formula	space group	system	theory	net moment [μB/atom]
cubic CoIrMnGe	F-43m, no. 216	at 9 GPa	SCAN	1.25